Simulation summary

With HSE06 hybrid DFT, we obtain for oxygen vacancy in TiN(001)/m-HfO2(010)/TiN(001) stack with 7.5 extra O atoms per nm² (in m-HfO2, 9.2 Å from the outermost atomic plane of the electrode at interface 2, coordinated by 3 Hf, 9.4×10¹³ cm⁻²) (remark: one site in one model; another charge is nearly as low) a defect charge q for the Fermi level at that of the electrode of 1 e, a Bader electron transfer from the defect to the electrode of 0.38 and a shortest Hf-Hf distance across the vacancy of 3.42 Å.